Calculated properties

r2SCAN meta-GGA run on Li6BN2H3 [I4/mmm] finished: enthalpy of formation = -0.64 eV atom⁻¹
HSE06 hybrid DFT run on AuGaO2 [R-3m] finished: enthalpy of formation = -1.19 eV atom⁻¹
r2SCAN meta-GGA run on Na5ZnSiP [R3m] finished: enthalpy of formation = -0.23 eV atom⁻¹
DFT (PBE) run on La5Sn4 [P63/mcm] finished: enthalpy of formation = -0.74 eV atom⁻¹
r²SCAN+rVV10 run on RbMgCl3 [P63/mmc] finished: enthalpy of formation = -2.31 eV atom⁻¹
HSE06 hybrid DFT run on BaCa2F6 [Immm] finished: enthalpy of formation = -4.02 eV atom⁻¹
r2SCAN meta-GGA run on CoNi3Ga [Cmmm] finished: enthalpy of formation = -0.17 eV atom⁻¹
DFT (PBE) run on Fe2Cr5S8 [P-3m1] finished: enthalpy of formation = -0.57 eV atom⁻¹